PBEsol on HSE06 geometries gives a nearest-neighbor In_{Si}–Co_{i} pair in Si (charge 0, spin 1, about C3v symmetry, nucleus: Co with 9 Si at 2.46 to 2.80 Å and 1 In at 2.57 Å, part of the defect and with the most spin) (remark: not checked against measurements) a ⁵⁹Co nuclear quadrupole coupling constant of 21.3 MHz.